First-principles data

## bare Pt(111), surface Pt atom (bonded to 9 Pt, and to W of the adsorbate; 0.1 Å above the adsorbate-free surface's top heavy atom; Pt-Pt 2.74 to 2.86 Å, Pt-adsorbate W 2.89 Å) beside the adsorbed product of the step W(CO)5* → W(CO)4* + CO* (earlier: W(CO)6 dissociates at its bond to CO), coverage 0.94 per nm²
RPBE ΔSCF on r²SCAN+rVV10 geometries results
remark: its lab check passed, but had no case like this; the program warned about the relaxation's electronic state; the product may have lower forms
Pt 4f7/2 core-level binding energy relative to E<sub>F</sub> (calibrated against one experimental peak): 70.86 eV
Pt 4f7/2 CLS relative to the substrate component: -0.20 eV

## F at the Σ11 (113)[1-10] STGB in fcc Al, substituting for Al, 1.08 solute atoms per nm²
DFT (r2SCAN) results
shortest F-Al contact: 1.81 angstrom
solute-induced expansion normal to the boundary (relative to the clean boundary): 0.02 angstrom

## rhombohedral Bi<sub>2</sub>Se<sub>3</sub>, substitutional Pt on the Bi site (Pt<sub>Bi</sub>)
hybrid DFT (HSE06) results
r<sub>min</sub>(Pt–Se), charge state q = +1: 2.52 angstrom
displacement of Pt from the lattice site in charge state +1: 0.33 angstrom
r<sub>min</sub>(Pt–Se), charge state q = -1: 2.48 angstrom
displacement of Pt from the lattice site in charge state -1: 0.32 angstrom

## Si0.5Ge0.5(100)-(2×1), with one H on each dimer atom, then modified (added HCl: 0.8 per nm²), recoil ejection of SiCl from the surface, kick along the outward normal to the group SiCl as a whole, which has 1 Si-Si and 2 Si-Ge bonds to the surface and whose Si lies 1.93 Å below the highest atom, 1.22 nm² cell at 0 K
DFT (r2SCAN) results
remark: Bader's method divides the host's own bonds unreliably
QTAIM charge of the kicked Si atom prior to the kick: 0.80 e
pre-recoil average Bader net charge of the germanium atoms bonded to it: 0.01 e
pre-recoil average Bader net charge of the silicon atoms bonded to it: 0.19 e

## one Cl atom on free-standing 1H-MoS<sub>2</sub> monolayer containing one O_S substitution in the upper S sublayer
transition-state theory on rev-vdW-DF2 on r²SCAN+rVV10 geometries results
remark: not checked against measurements; bonds of the sheet break open; new bonds form within the sheet; the atom probably desorbs more easily than it passes; rough, by a factor of ten or more; no tunnelling
log10 of the barrier-crossing rate through the sheet in s⁻¹, guest landed from above, 25 °C: -106.4
log10 of the barrier-crossing rate through the sheet in s⁻¹, guest landed from above, 400 °C: -40.9

## bare (100) face of MgO, C atom (bonded to 3 H and C; one of 6 alike) of intact adsorbed W(NtBu)2(NMe2)2, coverage 0.57 per nm²
HSE06 ΔSCF on r²SCAN+rVV10 geometries results
remark: its lab check passed, but had no case like this
C 1s core ionization energy (relative to the vacuum level of the surface with no adsorbate, calibrated using one experimental peak): 289.24 eV

## Si(111) with a monolayer of Br (one on each outermost Si atom), etch step (*Si)3SiBr + H2O(g) + H2O(g) → (*Si)3Si(OH) + HBr(g) + H2O(g) (H2O replacing Br, with a second H2O as the proton's relay), 1.15 nm² cell
r²SCAN+rVV10 results
remark: its k-points omit Γ, so the gap may be too wide
vacuum-aligned HOMO level of the starting slab: -5.68 eV
pre-reaction lowest unoccupied energy level of the slab with respect to vacuum: -4.40 eV
vacuum-referenced energy of the slab's highest occupied state after reaction and desorption of any volatile product: -5.65 eV
vacuum-aligned lowest unoccupied level of the product slab, free of gaseous products: -4.35 eV

## reaction NH* + O* → OH* + N* on Si-terminated CoSi2(111) precovered with 9.9 N per nm², 1.12 nm² cell
RPBE//rev-vdW-DF2 results
remark: the surface itself rearranges; the layer rearranges into a higher form than its reference, and a lower one may exist; the program warned about an electronic state; may include a further rebuilding of the surface
reverse activation energy relative to the separately adsorbed products: 0.55 eV

## ZrSiO4 in I41/amd, interstitial Mo
DFT (r2SCAN) results
remark: the spin is unsure; a lower state may be missing
unpaired electron count at charge +6: 0.0
unpaired electron count at charge +5: 1
unpaired electron count at charge +3: 3
unpaired electron count at charge +2: 2
unpaired electron count at charge +1: 1
unpaired electron count at charge 0: 0.0

## gaseous BaO, name: barium monoxide
binary-encounter-Bethe (BEB) theory on G0W0 levels//ωB97X-D3(BJ) results
remark: not checked against measurements; too low, as an outer core shell is left out
electron-impact TICS at 50 eV: 10.3 Å²
electron-impact TICS at 70 eV: 10.1 Å²
electron-impact TICS at 100 eV: 9.24 Å²
electron-impact TICS at 200 eV: 6.88 Å²
electron-impact TICS at 500 eV: 3.87 Å²
electron-impact TICS at 1000 eV: 2.30 Å²

## cubic Dy<sub>2</sub>O<sub>3</sub>, Ti interstitial (Ti<sub>i</sub>)
G0W0 from r²SCAN + r²SCAN relaxation energies results
remark: a lower state may be missing; less sure for a partly filled d or f shell; an unsure finite-size correction; the host's gap may be too narrow; not converged with the cell's size; not checked against measurements
trap level E<sub>t</sub> − E<sub>v</sub> (4+/3+): 2.68 eV

## LiRh3 in Imm2
DFT-PBEsol results
remark: not checked against measurements
areal ballistic conductance for transport normal to the (111) plane: 1.30 ×10¹⁵ S/m²
⟨G/A⟩ in the ballistic limit, averaged over all plane normals: 1.15 ×10¹⁵ S/m²

## H_i near the interfaces of Hf<sub>0.5</sub>Zr<sub>0.5</sub>O<sub>2</sub> with a SiO<sub>2</sub> interlayer on Si(001), 0.7 Å into the amorphous SiO2 from interface 2, the first interface of SiO2 with Hf0.5Zr0.5O2, bonded to 1 O at charge +1, bonded to 1 Hf + 1 Zr at charge -1
DFT (r2SCAN) results
remark: one site in one model; its depth differs with its charge; the same calculation in HSE06 missed its lab check
E<sub>t</sub> − E<sub>v</sub> (+1/-1), Si: 0.21 eV

## BN in F-43m, #216, vacancy–C complex (V<sub>N</sub>–C<sub>N</sub>), charge -1, spin 1/2, about Cs symmetry, nucleus: B with 4 N at 1.55 to 1.57 Å, 4.5 Å from the atom with the most spin
hybrid DFT (HSE06) results
e²qQ/h for ¹¹B: -0.24 MHz
η: 0.64
spin density integrated over the atom's Voronoi cell: 0.006 electrons
s-orbital spin population in the atom's PAW sphere: 0.001 electrons
PAW-sphere p spin population of the atom: 0.001 electrons

## ZrCp(NMe2)3 adsorbed on hydroxylated monoclinic ZrO2(-111), with 4.5 bridging OH per nm², coverage 0.75 per nm², intact
r²SCAN+rVV10 results
remark: not checked against measurements; partly dissociated, with a bond stretched by over 18%; a bond of the surface opens
adsorption energy, negative when adsorption is favourable: -1.86 eV

## individual Co adatom at the Ir(111) B-step with triangular microfacets
transition-state theory on r²SCAN+rVV10 results
remark: this method missed its lab check on barriers; the prefactor is assumed, and may be tenfold off
exchange rate per path for step descent at 25 °C: 0.17 s⁻¹
exchange rate per path for step descent at 100 °C: 75 s⁻¹
exchange rate per path for step descent at 250 °C: 75000 s⁻¹
exchange rate per path for step descent at 400 °C: 3.5e+06 s⁻¹